CoPtGa2 [P4/mmm] by DFT-r2SCAN -> ε′(633 nm) 1.4, ε″(633 nm) 13
Cu4 Mg4 Y3 [Immm] by DFT-r2SCAN -> imaginary part of the dielectric constant due to interband transitions at 3 eV 5.4, imaginary part of the dielectric constant due to interband transitions at 5 eV 5.3
As2 Eu1 Fe2 [I4/mmm] by DFT-r2SCAN -> volume-normalized absorption cross section of a small nanosphere in water (400–700 nm) 16 μm²/μm³, volume-normalized absorption cross section of a small nanosphere in water (700–1350 nm) 4.1 μm²/μm³
Bi1 Cu1 O3 [Pnma] by DFT-HSE06 -> calculated band gap E_g 1.59 eV
C7H13N3O3 [P2_1] by DFT-HSE06 -> calculated E_g (direct) 5.21 eV, calculated band gap including spin-orbit coupling 5.21 eV
Nb1 Ni2 Si4 Ti1 [P4mm] by DFT-r2SCAN -> Si 3p orbital occupancy per atom 2.9, occupied Si 3p band centre relative to E_F -3.90 eV
Sb2 Si2 Ta1 Ti1 [P4mm] by DFT-r2SCAN (remark: metallic, and in good metals electrons carry most of the heat) -> bulk/shear modulus ratio 1.27, compressional wave velocity 5.76 km s⁻¹, transverse elastic wave velocity v_t 3.57 km s⁻¹, average speed of sound 3.93 km s⁻¹, Debye temperature θ_D 447 K, amorphous limit of the lattice thermal conductivity 1.0 W/m·K
Ba4 In1 Mg3 [P4/mmm] by DFT-r2SCAN -> ħω_p (intraband, unscreened) 3.24 eV, minimum unscreened plasma energy over polarizations 2.58 eV, lowest volume plasmon energy E_p 8.54 eV, plasmonic quality factor −ε_1/ε_2 at 633 nm 0.22, opaque-surface solar absorptance α_sol 41 %, T_vis of a 10 nm film 37 %
Ca1 I1 S2 Sb1 [C2/m] by r²SCAN+rVV10 -> electric field gradient (EFG) V_zz at antimony nuclei -23.3 ×10²¹ V/m², (V_xx − V_yy)/V_zz at the Sb site 0.07, absolute value of the nuclear quadrupole coupling constant of antimony 306 MHz, position of the highest-frequency peak in the antimony NQR spectrum 91.7 MHz, electric field gradient (EFG) V_zz at iodine nuclei 12.6 ×10²¹ V/m², (V_xx − V_yy)/V_zz at the I site 0.25
La1 O12 Ti6 [Cm] by r²SCAN+U -> average Bader volume per La atom 22.0 Å^3, average Bader volume per Ti atom 7.3 Å^3, average Bader volume per O atom 12.9 Å^3
Ir1 Mg17 Zn11 [Cm] by DFT-r2SCAN -> Ir 5d contribution to N(E_F) in states per eV per Ir atom 0.39, Zn 3d contribution to N(E_F) in states per eV per Zn atom 0.005
Fe3 V5 [P4/mmm] by DFT-r2SCAN -> imaginary part of the dielectric constant due to interband transitions at 3 eV 23, imaginary part of the dielectric constant due to interband transitions at 5 eV 9.9
Li3Zn(CO3)(PO4) [P21] by r²SCAN+SOC -> valence-band spin splitting 1 meV, SOC-induced conduction-band spin splitting 0.00 meV
Ag1 Cu2 Zn2 [P4/mbm] by DFT-r2SCAN -> average Bader volume per Cu atom 12.9 Å^3, average Bader volume per Ag atom 17.4 Å^3, average Bader volume per Zn atom 12.6 Å^3
In1 O6 Sc1 W1 [P-31c] by DFT-r2SCAN -> Sc 3d orbital occupancy per atom 1.2, DOS-weighted average of E − E_VBM over occupied Sc 3d states -2.56 eV, In 5s orbital occupancy per atom 0.5, DOS-weighted average of E − E_VBM over occupied In 5s states -5.07 eV, In 5p orbital occupancy per atom 0.7, DOS-weighted average of E − E_VBM over occupied In 5p states -3.56 eV
Au4 Ru1 Y5 [P4/mmm] by DFT-r2SCAN -> ε′(633 nm) -3.0, ε″(633 nm) 9.8
LaPtGeO [P4/nmm] by DFT-r2SCAN -> hyperbolic window width 1.22 eV, mean imaginary dielectric constant ε₂ due to interband transitions at wavelengths of 800 to 2500 nm 6.8
Cl4 Ge3 S1 [Cc] by r²SCAN+rVV10 -> b-axis electron effective mass 1.5 m_e, m_e* at 10° from the (100) plane normal 1.7 m_e, m_e* at 10° from c 2.5 m_e
F14 Fe7 O2 [P-1] by r²SCAN+U -> calculated E_g (direct) 0.84 eV
K4P2S6·4H2O [P21/c] by DFT-HSE06 -> calculated band gap E_g 4.04 eV
Cr1 Cu1 Mg30 O32 [P4/mmm] by r²SCAN+U -> average Bader volume per Cu atom 10.4 Å^3, average Bader volume per Mg atom 4.5 Å^3, average Bader volume per Cr atom 7.7 Å^3, average Bader volume per O atom 13.9 Å^3
Bi2 Pd1 Rb2 [Cmcm] by r²SCAN+rVV10 shifted to the HSE06 gap -> index of refraction for a-polarized light (589 nm) 2.76, index of refraction along b at a wavelength of 589 nm 2.86, refractive index along the c axis at 589 nm 3.50
Cl1 I2 La1 [Cmcm] by r²SCAN+rVV10 -> electric field gradient (EFG) V_zz at lanthanum nuclei -7.32 ×10²¹ V/m², (V_xx − V_yy)/V_zz at the La site 0.22, absolute value of the nuclear quadrupole coupling constant of lanthanum 36.5 MHz, position of the highest-frequency peak in the lanthanum NQR spectrum 7.78 MHz, electric field gradient (EFG) V_zz at iodine nuclei 7.60 ×10²¹ V/m², (V_xx − V_yy)/V_zz at the I site 0.94
Ca2 Rh1 Zn3 [P6_3/mmc] by DFT-r2SCAN -> λ at the reflectance dip 460 nm, reflectivity at the dip wavelength 56 %